We ran PBE0@PBE on a (11-20)-cut slab of InN (approximately 7 Å thick) and found that its calculated smallest direct gap is 1.776 eV.